Computed values

- Zr4InSi (space group P4/mcc): DFT-r2SCAN nearest neighbours (In–In) 2.77 Å, nearest neighbours (Si–Si) 2.77 Å, nearest neighbours (Zr–Si) 2.82 Å
- Ca3Au4Ga4 (space group Immm): DFT-r2SCAN nearest neighbours (Ga–Ga) 2.50 Å, nearest neighbours (Au–Ga) 2.54 Å, nearest neighbours (Ca–Au) 3.18 Å, nearest neighbours (Ca–Ga) 3.24 Å
- SrMg2Ag (space group Cmcm): DFT-r2SCAN nearest neighbours (Mg–Ag) 2.89 Å, nearest neighbours (Sr–Ag) 3.21 Å
- PdCu7 (space group Fm-3m): DFT-r2SCAN nearest neighbours (Cu–Cu) 2.57 Å, nearest neighbours (Pd–Cu) 2.57 Å
- Cu2In (space group Fd-3m): DFT-r2SCAN nearest neighbours (Cu–Cu) 2.49 Å, nearest neighbours (Cu–In) 2.92 Å
- BaEuAu2As2 (space group P-3m1): r²SCAN+rVV10 nearest neighbours (Au–As) 2.60 Å, nearest neighbours (Eu–Au) 3.24 Å, nearest neighbours (Ba–As) 3.45 Å
- ScZrPt2 (space group Cmcm): DFT-r2SCAN nearest neighbours (Zr–Pt) 2.71 Å, nearest neighbours (Sc–Pt) 2.75 Å
- Ca3AuGa2 (space group Cmmm): DFT-r2SCAN nearest neighbours (Ca–Au) 3.09 Å, nearest neighbours (Ca–Ga) 3.12 Å
- V6WMo (space group P4/mmm): DFT-r2SCAN nearest neighbours (V–Mo) 2.62 Å, nearest neighbours (V–V) 2.62 Å, nearest neighbours (V–W) 2.63 Å
- AuSCl (space group P-1): r²SCAN+rVV10 nearest neighbours (S–S) 2.11 Å, nearest neighbours (Au–S) 2.29 Å, nearest neighbours (Au–Cl) 2.31 Å
- NaCuSbTe3 (space group P21/m): r²SCAN+rVV10 nearest neighbours (Cu–Cu) 2.56 Å, nearest neighbours (Cu–Te) 2.59 Å, nearest neighbours (Sb–Te) 2.99 Å, nearest neighbours (Na–Te) 3.27 Å
- C9H13ClN2O5 (space group P-1): r²SCAN+rVV10 nearest neighbours (H–N) 1.02 Å, nearest neighbours (C–H) 1.08 Å, nearest neighbours (C–O) 1.24 Å, nearest neighbours (C–C) 1.38 Å, nearest neighbours (O–Cl) 1.44 Å
- mu-phase Ta7Fe6: DFT-r2SCAN nearest neighbours (Fe–Fe) 2.43 Å, nearest neighbours (Ta–Fe) 2.58 Å, nearest neighbours (Ta–Ta) 2.61 Å
- LaCoIr2Ga4 (space group R-3m): DFT-r2SCAN nearest neighbours (Co–Ga) 2.48 Å, nearest neighbours (Ir–Ga) 2.55 Å, nearest neighbours (La–Ga) 3.12 Å
- Tl3CeU2Te6 (space group C2/m): r²SCAN+rVV10 nearest neighbours (U–Te) 3.17 Å, nearest neighbours (Ce–Te) 3.20 Å, nearest neighbours (Tl–Te) 3.44 Å
- Cu3Ag (space group C2/m): DFT-r2SCAN nearest neighbours (Cu–Cu) 2.48 Å, nearest neighbours (Cu–Ag) 2.67 Å
- Sm2ZrS5 (space group Pnma): DFT-r2SCAN nearest neighbours (Zr–S) 2.54 Å, nearest neighbours (Sm–S) 2.86 Å
- BaSrPt2Ga2 (space group P-3m1): DFT-r2SCAN nearest neighbours (Pt–Ga) 2.51 Å, nearest neighbours (Sr–Pt) 3.34 Å, nearest neighbours (Ba–Ga) 3.50 Å
- Ca2PtPuO6 (space group C2/m): r²SCAN+U nearest neighbours (Pu–O) 1.90 Å, nearest neighbours (Pt–O) 2.00 Å, nearest neighbours (Ca–O) 2.27 Å
- Y3MgN (space group Pm-3m): DFT-r2SCAN nearest neighbours (Y–N) 2.44 Å, nearest neighbours (Y–Mg) 3.45 Å
- Zr3TiC2Sb2 (space group P3m1): DFT-r2SCAN nearest neighbours (Ti–C) 2.23 Å, nearest neighbours (Zr–C) 2.32 Å, nearest neighbours (Ti–Sb) 2.87 Å, nearest neighbours (Zr–Sb) 3.02 Å
- Cu2HfTeSe2 (space group C2/m): DFT-r2SCAN nearest neighbours (Cu–Se) 2.40 Å, nearest neighbours (Hf–Se) 2.54 Å, nearest neighbours (Cu–Te) 2.59 Å
- K2Ca3Si3O10 (space group P-1): DFT-r2SCAN nearest neighbours (Si–O) 1.60 Å, nearest neighbours (Ca–O) 2.27 Å, nearest neighbours (K–O) 2.64 Å
- Sr3Ag7Ge4 (space group C2/m): DFT-r2SCAN nearest neighbours (Ag–Ge) 2.64 Å, nearest neighbours (Sr–Ge) 3.21 Å